When dissociation of adsorbed Pt(cyclo[C(CH₂)CHCHCHCH])(CH₃)₃ into Pt(CH₃)₃* and cyclo[C(CH₂)CHCHCHCH]* on Pt(111) is calculated with harmonic transition-state theory on optB88-vdW//rev-vdW-DF2 (remark: the same calculation in rev-vdW-DF2 missed its lab check on barriers), the log10 of the backward rate constant in s⁻¹ (300 °C, per site at unit coverages) is -0.1.
When the dissociation of adsorbed SiFI₂ into adsorbed SiI₂ and F on the Co/Si-terminated CoSi₂(110) surface is calculated with harmonic transition-state theory on rev-vdW-DF2 (remark: this method missed its lab check on barriers; an adsorbate has partly split), the log10 of the backward rate constant in s⁻¹ (300 °C, per site at unit coverages) is 7.4.
We ran harmonic transition-state theory on rev-vdW-DF2 on I loss from SiF₂I₂* to give SiF₂I* and I* on the Si-terminated (10-11) facet of hexagonal-phase MoSi₂ (remark: this method missed its lab check on barriers; the surface itself rearranges) and found that its log10 of the backward rate constant in s⁻¹ (300 °C, per site at unit coverages) is -3.5.
When the reaction MoCp2Cl2* + Zn* → MoCp2Cl* + ZnCl* on Mo(110) is calculated with harmonic transition-state theory on rev-vdW-DF2 (remark: this method missed its lab check on barriers; an adsorbate's ring lies on the surface, and has nearly left its metal; the barrier may be far too high, as the path may not begin at the reactant's lowest pose; DFT didn't follow the whole path), the log10 of the backward rate constant in s⁻¹ (300 °C, per site at unit coverages) is -25.5.
We ran harmonic transition-state theory on RPBE//rev-vdW-DF2 on the reaction H2* → 2 H* on Al-terminated θ-CuAl2(001) precovered with 21.9 H per nm² (slab cell with a surface area of 1.46 nm²) (remark: the surface itself rearranges; the layer rearranges into a higher form than its reference, and a lower one may exist) and found that its log10 of the backward rate constant in s⁻¹ (300 °C, per site at unit coverages) is 7.0 and its log10 of the reaction probability per collision from the gas (300 °C, if the layer doesn't block it) is -16.3.
When O₃* → O₂* + O* on Ru(0001) precovered with 5.9 Cl/nm² (slab cell with a surface area of 1.02 nm²) is calculated with harmonic transition-state theory on rev-vdW-DF2 (remark: this method missed its lab check on clean surfaces' barriers; no saddle, as the path falls straight to the products), the log10 of the backward rate constant in s⁻¹ (300 °C, per site at unit coverages) is -10.6 and the log10 of the reaction probability per collision from the gas (300 °C, if the layer doesn't block it) is 0.0.
When the reaction Co(EtCp)2* → Co(cyclo[C(CHCH3)CHCHCHCH])(EtCp)* + H* on Co(0001) is calculated with harmonic transition-state theory on optB88-vdW//rev-vdW-DF2 (remark: the same calculation in rev-vdW-DF2 missed its lab check on barriers; an adsorbate's ring lies on the surface, and has nearly left its metal), the log10 of the backward rate constant in s⁻¹ (300 °C, per site at unit coverages) is -0.2.
When the reaction SiHCl₃* → SiHCl₂* + Cl* on Co/Si-terminated CoSi(100) precovered with 8.5 Cl per nm² (slab cell with a surface area of 1.17 nm²) is calculated with harmonic transition-state theory on optB88-vdW//rev-vdW-DF2 (remark: the same calculation in rev-vdW-DF2 missed its lab check on clean surfaces' barriers; the surface itself rearranges; the layer rearranges into a higher form than its reference, and a lower one may exist; the saddle has no imaginary mode on a rigid slab), the log10 of the backward rate constant in s⁻¹ (300 °C, per site at unit coverages) is 4.9.
When the surface reaction Rh(CH₂CHCH₂)(CO)₂_ads → Rh(CH₂CHCH)(CO)₂_ads + H_ads on single-crystal Rh(111) is calculated with harmonic transition-state theory on RPBE//rev-vdW-DF2 (remark: a ligand is bound by another atom than usual), the log10 of the backward rate constant in s⁻¹ (300 °C, per site at unit coverages) is 4.8.
We ran harmonic transition-state theory on RPBE//rev-vdW-DF2 on the surface reaction Al(C₂H₅)₂* + RuF₅* ⟶ Al(C₂H₅)₂F* + RuF₄* on the Al/Ru-terminated RuAl(110) slab (remark: no saddle was found on the path; further bonds break past the saddle) and found that its log10 of the backward rate constant in s⁻¹ (300 °C, per site at unit coverages) is 1.9.
When the reaction SiHCl3* → SiCl3* + H* on Ni-terminated δ-Ni2Si(100) (axes b < a < c) precovered with 2.9 PF3 per nm² (1.05 nm² cell) is calculated with harmonic transition-state theory on rev-vdW-DF2 (remark: this method missed its lab check on clean surfaces' barriers; the layer rearranges into a higher form than its reference, and a lower one may exist), the log10 of the backward rate constant in s⁻¹ (300 °C, per site at unit coverages) is 8.3 and the log10 of the reaction probability per collision from the gas (300 °C, if the layer doesn't block it) is 0.0.
When AlH(CH₃)₂* → AlH(CH₃)* + CH₃* on Al/Ni-terminated NiAl(110) with 22.4 Ni/nm² preadsorbed (slab cell with a surface area of 0.94 nm²) is calculated with harmonic transition-state theory on r²SCAN+rVV10//rev-vdW-DF2 (remark: the same calculation in rev-vdW-DF2 missed its lab check on clean surfaces' barriers; may include the slab's own magnetism; an adsorbed state may be short-lived; the surface itself rearranges; the program warned about an electronic state; the layer rearranges into a lower form than its reference), the log10 of the backward rate constant in s⁻¹ (300 °C, per site at unit coverages) is 6.8.